DFT results

1. zinc-blende InP (F-43m), Bi on In's site, net spin 0 μB at charge +2 and 1 μB at charge +1: DD-r2SCAN + one-dimensional multiphonon theory with HSE06 coupling (remark: from an extrapolated curve; other routes probably dominate; such values missed their lab check badly, and real capture can be far faster) direct multiphonon capture cross-section at 300 K (electron capture at charge +2) 2.8e-24 cm²